## Ge5Te76Se19 glass
r2SCAN+rVV10 results
remark: a learned potential made the glass
harmonic specific heat at 500 K: 0.214 J g⁻¹ K⁻¹
harmonic specific heat at 600 K: 0.214 J g⁻¹ K⁻¹

## 71SiO2-29BaO glass (mol%)
r2SCAN+rVV10 results
remark: a learned potential made the glass
harmonic specific heat at 100 K: 0.224 J g⁻¹ K⁻¹
harmonic specific heat at 150 K: 0.318 J g⁻¹ K⁻¹
harmonic specific heat at 200 K: 0.394 J g⁻¹ K⁻¹
harmonic specific heat at 250 K: 0.455 J g⁻¹ K⁻¹
harmonic specific heat at 300 K: 0.506 J g⁻¹ K⁻¹
harmonic specific heat at 400 K: 0.583 J g⁻¹ K⁻¹

## 38.9Al2O3-61.1SiO2 glass (mol%)
r2SCAN+rVV10 results
remark: a learned potential made the glass
harmonic specific heat at 100 K: 0.247 J g⁻¹ K⁻¹
harmonic specific heat at 150 K: 0.410 J g⁻¹ K⁻¹
harmonic specific heat at 200 K: 0.551 J g⁻¹ K⁻¹
harmonic specific heat at 250 K: 0.668 J g⁻¹ K⁻¹
harmonic specific heat at 300 K: 0.764 J g⁻¹ K⁻¹
harmonic specific heat at 400 K: 0.903 J g⁻¹ K⁻¹

## amorphous In48Ga28Zn24 oxide
r2SCAN+rVV10 results
remark: a learned potential made the glass
harmonic specific heat at 100 K: 0.188 J g⁻¹ K⁻¹
harmonic specific heat at 150 K: 0.271 J g⁻¹ K⁻¹
harmonic specific heat at 200 K: 0.334 J g⁻¹ K⁻¹
harmonic specific heat at 250 K: 0.380 J g⁻¹ K⁻¹
harmonic specific heat at 300 K: 0.414 J g⁻¹ K⁻¹
harmonic specific heat at 400 K: 0.455 J g⁻¹ K⁻¹

## glassy Mg70Ga20Zn10
DFT-r2SCAN results
remark: a learned potential made the glass
harmonic specific heat at 100 K: 0.425 J g⁻¹ K⁻¹
harmonic specific heat at 150 K: 0.533 J g⁻¹ K⁻¹
harmonic specific heat at 200 K: 0.584 J g⁻¹ K⁻¹
harmonic specific heat at 250 K: 0.611 J g⁻¹ K⁻¹
harmonic specific heat at 300 K: 0.626 J g⁻¹ K⁻¹
harmonic specific heat at 400 K: 0.643 J g⁻¹ K⁻¹

## amorphous As41Se59
r2SCAN+rVV10 results
remark: a learned potential made the glass
harmonic specific heat at 100 K: 0.226 J g⁻¹ K⁻¹
harmonic specific heat at 150 K: 0.269 J g⁻¹ K⁻¹
harmonic specific heat at 200 K: 0.289 J g⁻¹ K⁻¹
harmonic specific heat at 250 K: 0.300 J g⁻¹ K⁻¹
harmonic specific heat at 300 K: 0.307 J g⁻¹ K⁻¹
harmonic specific heat at 400 K: 0.313 J g⁻¹ K⁻¹

## Si0.67La0.19Al0.14O1.117N0.479 glass
r2SCAN+rVV10 results
remark: a learned potential made the glass
harmonic specific heat at 500 K: 0.713 J g⁻¹ K⁻¹
harmonic specific heat at 600 K: 0.755 J g⁻¹ K⁻¹

## Ge48Sb14Te38 glass
r2SCAN+rVV10 results
remark: a learned potential made the glass
harmonic specific heat at 500 K: 0.245 J g⁻¹ K⁻¹
harmonic specific heat at 600 K: 0.246 J g⁻¹ K⁻¹

## Sb30Ge9Se61 glass
r2SCAN+rVV10 results
remark: a learned potential made the glass
harmonic specific heat at 500 K: 0.269 J g⁻¹ K⁻¹
harmonic specific heat at 600 K: 0.271 J g⁻¹ K⁻¹

## As35Sb31Se34 glass
r2SCAN+rVV10 results
remark: a learned potential made the glass
harmonic specific heat at 100 K: 0.203 J g⁻¹ K⁻¹
harmonic specific heat at 150 K: 0.237 J g⁻¹ K⁻¹
harmonic specific heat at 200 K: 0.252 J g⁻¹ K⁻¹
harmonic specific heat at 250 K: 0.259 J g⁻¹ K⁻¹
harmonic specific heat at 300 K: 0.264 J g⁻¹ K⁻¹
harmonic specific heat at 400 K: 0.268 J g⁻¹ K⁻¹

## 94Nb2O5·6Ta2O5 glass
r2SCAN+rVV10 results
remark: a learned potential made the glass; the cells have voids
harmonic specific heat at 500 K: 0.556 J g⁻¹ K⁻¹
harmonic specific heat at 600 K: 0.577 J g⁻¹ K⁻¹

## 68.4SiO2-18.4Al2O3-13.2B2O3 glass (mol%)
r2SCAN+rVV10 results
remark: a learned potential made the glass
harmonic specific heat at 100 K: 0.270 J g⁻¹ K⁻¹
harmonic specific heat at 150 K: 0.428 J g⁻¹ K⁻¹
harmonic specific heat at 200 K: 0.563 J g⁻¹ K⁻¹
harmonic specific heat at 250 K: 0.677 J g⁻¹ K⁻¹
harmonic specific heat at 300 K: 0.773 J g⁻¹ K⁻¹
harmonic specific heat at 400 K: 0.919 J g⁻¹ K⁻¹

## Zr50N35Ta10B5 glass
DFT-r2SCAN results
remark: a learned potential made the glass; some cells are partly ordered
harmonic specific heat at 100 K: 0.151 J g⁻¹ K⁻¹
harmonic specific heat at 150 K: 0.211 J g⁻¹ K⁻¹
harmonic specific heat at 200 K: 0.253 J g⁻¹ K⁻¹
harmonic specific heat at 250 K: 0.281 J g⁻¹ K⁻¹
harmonic specific heat at 300 K: 0.300 J g⁻¹ K⁻¹
harmonic specific heat at 400 K: 0.323 J g⁻¹ K⁻¹

## Ge37Sn13Te29Se21 glass
r2SCAN+rVV10 results
remark: a learned potential made the glass
harmonic specific heat at 100 K: 0.200 J g⁻¹ K⁻¹
harmonic specific heat at 150 K: 0.229 J g⁻¹ K⁻¹
harmonic specific heat at 200 K: 0.241 J g⁻¹ K⁻¹
harmonic specific heat at 250 K: 0.248 J g⁻¹ K⁻¹
harmonic specific heat at 300 K: 0.251 J g⁻¹ K⁻¹
harmonic specific heat at 400 K: 0.255 J g⁻¹ K⁻¹

## amorphous Zr90Ba10 oxynitride with 40% N
r2SCAN+rVV10 results
remark: a learned potential made the glass
harmonic specific heat at 100 K: 0.169 J g⁻¹ K⁻¹
harmonic specific heat at 150 K: 0.258 J g⁻¹ K⁻¹
harmonic specific heat at 200 K: 0.327 J g⁻¹ K⁻¹
harmonic specific heat at 250 K: 0.377 J g⁻¹ K⁻¹
harmonic specific heat at 300 K: 0.413 J g⁻¹ K⁻¹
harmonic specific heat at 400 K: 0.458 J g⁻¹ K⁻¹

## amorphous Ge25Sb16Se59
r2SCAN+rVV10 results
remark: a learned potential made the glass
harmonic specific heat at 100 K: 0.211 J g⁻¹ K⁻¹
harmonic specific heat at 150 K: 0.249 J g⁻¹ K⁻¹
harmonic specific heat at 200 K: 0.267 J g⁻¹ K⁻¹
harmonic specific heat at 250 K: 0.277 J g⁻¹ K⁻¹
harmonic specific heat at 300 K: 0.282 J g⁻¹ K⁻¹
harmonic specific heat at 400 K: 0.288 J g⁻¹ K⁻¹

## 53HfO2-35BaO-12ZrO2 glass (mol%)
r2SCAN+rVV10 results
remark: a learned potential made the glass
harmonic specific heat at 500 K: 0.335 J g⁻¹ K⁻¹
harmonic specific heat at 600 K: 0.344 J g⁻¹ K⁻¹

## Al0.37Si0.34B0.29O1.133N0.358 glass
r2SCAN+rVV10 results
remark: a learned potential made the glass
harmonic specific heat at 500 K: 1.05 J g⁻¹ K⁻¹
harmonic specific heat at 600 K: 1.12 J g⁻¹ K⁻¹

## As15Se85 glass
r2SCAN+rVV10 results
remark: a learned potential made the glass
harmonic specific heat at 100 K: 0.229 J g⁻¹ K⁻¹
harmonic specific heat at 150 K: 0.268 J g⁻¹ K⁻¹
harmonic specific heat at 200 K: 0.287 J g⁻¹ K⁻¹
harmonic specific heat at 250 K: 0.298 J g⁻¹ K⁻¹
harmonic specific heat at 300 K: 0.304 J g⁻¹ K⁻¹
harmonic specific heat at 400 K: 0.310 J g⁻¹ K⁻¹

## amorphous Sb29Ge20Te44Se7
r2SCAN+rVV10 results
remark: a learned potential made the glass
harmonic specific heat at 100 K: 0.182 J g⁻¹ K⁻¹
harmonic specific heat at 150 K: 0.203 J g⁻¹ K⁻¹
harmonic specific heat at 200 K: 0.211 J g⁻¹ K⁻¹
harmonic specific heat at 250 K: 0.216 J g⁻¹ K⁻¹
harmonic specific heat at 300 K: 0.218 J g⁻¹ K⁻¹
harmonic specific heat at 400 K: 0.220 J g⁻¹ K⁻¹

## 44.3Ta2O5-47.3PbO-8.4Al2O3 glass (mol%)
r2SCAN+rVV10 results
remark: a learned potential made the glass
harmonic specific heat at 500 K: 0.320 J g⁻¹ K⁻¹
harmonic specific heat at 600 K: 0.330 J g⁻¹ K⁻¹

## Hf0.53Zr0.26Al0.13Ba0.08O1.172N0.456 glass
r2SCAN+rVV10 results
remark: a learned potential made the glass
harmonic specific heat at 100 K: 0.132 J g⁻¹ K⁻¹
harmonic specific heat at 150 K: 0.195 J g⁻¹ K⁻¹
harmonic specific heat at 200 K: 0.246 J g⁻¹ K⁻¹
harmonic specific heat at 250 K: 0.284 J g⁻¹ K⁻¹
harmonic specific heat at 300 K: 0.312 J g⁻¹ K⁻¹
harmonic specific heat at 400 K: 0.348 J g⁻¹ K⁻¹

## 36.1Al2O3-29.9BaO-17.7HfO2-16.3SrO glass (mol%)
r2SCAN+rVV10 results
remark: a learned potential made the glass
harmonic specific heat at 100 K: 0.189 J g⁻¹ K⁻¹
harmonic specific heat at 150 K: 0.273 J g⁻¹ K⁻¹
harmonic specific heat at 200 K: 0.340 J g⁻¹ K⁻¹
harmonic specific heat at 250 K: 0.393 J g⁻¹ K⁻¹
harmonic specific heat at 300 K: 0.433 J g⁻¹ K⁻¹
harmonic specific heat at 400 K: 0.487 J g⁻¹ K⁻¹

## amorphous Fe61Y21Si18
DFT-r2SCAN results
remark: a learned potential made the glass
harmonic specific heat at 500 K: 0.420 J g⁻¹ K⁻¹
harmonic specific heat at 600 K: 0.424 J g⁻¹ K⁻¹

## glassy Co66B20P14
DFT-r2SCAN results
remark: a learned potential made the glass
harmonic specific heat at 100 K: 0.220 J g⁻¹ K⁻¹
harmonic specific heat at 150 K: 0.324 J g⁻¹ K⁻¹
harmonic specific heat at 200 K: 0.390 J g⁻¹ K⁻¹
harmonic specific heat at 250 K: 0.433 J g⁻¹ K⁻¹
harmonic specific heat at 300 K: 0.462 J g⁻¹ K⁻¹
harmonic specific heat at 400 K: 0.495 J g⁻¹ K⁻¹

## Si17C77N6 glass (ρ = 2.705 g/cm³)
r2SCAN+rVV10 results
remark: a learned potential made the glass; the alloy has partly unmixed
harmonic specific heat at 100 K: 0.141 J g⁻¹ K⁻¹
harmonic specific heat at 150 K: 0.292 J g⁻¹ K⁻¹
harmonic specific heat at 200 K: 0.449 J g⁻¹ K⁻¹
harmonic specific heat at 250 K: 0.598 J g⁻¹ K⁻¹
harmonic specific heat at 300 K: 0.735 J g⁻¹ K⁻¹
harmonic specific heat at 400 K: 0.960 J g⁻¹ K⁻¹

## Ge50Se25S25 glass
r2SCAN+rVV10 results
remark: a learned potential made the glass
harmonic specific heat at 500 K: 0.379 J g⁻¹ K⁻¹
harmonic specific heat at 600 K: 0.382 J g⁻¹ K⁻¹

## amorphous Hf50Y39Si11 oxynitride with 13% N
r2SCAN+rVV10 results
remark: a learned potential made the glass
harmonic specific heat at 100 K: 0.140 J g⁻¹ K⁻¹
harmonic specific heat at 150 K: 0.209 J g⁻¹ K⁻¹
harmonic specific heat at 200 K: 0.262 J g⁻¹ K⁻¹
harmonic specific heat at 250 K: 0.301 J g⁻¹ K⁻¹
harmonic specific heat at 300 K: 0.330 J g⁻¹ K⁻¹
harmonic specific heat at 400 K: 0.367 J g⁻¹ K⁻¹

## 44.3La2O3-29.6Al2O3-26.1ZrO2 glass (mol%)
r2SCAN+rVV10 results
remark: a learned potential made the glass
harmonic specific heat at 500 K: 0.484 J g⁻¹ K⁻¹
harmonic specific heat at 600 K: 0.500 J g⁻¹ K⁻¹

## 69.5In2O3-30.5MgO glass (mol%)
r2SCAN+rVV10 results
remark: a learned potential made the glass
harmonic specific heat at 100 K: 0.171 J g⁻¹ K⁻¹
harmonic specific heat at 150 K: 0.254 J g⁻¹ K⁻¹
harmonic specific heat at 200 K: 0.317 J g⁻¹ K⁻¹
harmonic specific heat at 250 K: 0.362 J g⁻¹ K⁻¹
harmonic specific heat at 300 K: 0.393 J g⁻¹ K⁻¹
harmonic specific heat at 400 K: 0.432 J g⁻¹ K⁻¹

## As37Ge31S32 glass
r2SCAN+rVV10 results
remark: a learned potential made the glass
harmonic specific heat at 100 K: 0.243 J g⁻¹ K⁻¹
harmonic specific heat at 150 K: 0.309 J g⁻¹ K⁻¹
harmonic specific heat at 200 K: 0.346 J g⁻¹ K⁻¹
harmonic specific heat at 250 K: 0.367 J g⁻¹ K⁻¹
harmonic specific heat at 300 K: 0.379 J g⁻¹ K⁻¹
harmonic specific heat at 400 K: 0.393 J g⁻¹ K⁻¹

## Al0.55Si0.45O1.574N0.1 glass
r2SCAN+rVV10 results
remark: a learned potential made the glass
harmonic specific heat at 500 K: 0.993 J g⁻¹ K⁻¹
harmonic specific heat at 600 K: 1.05 J g⁻¹ K⁻¹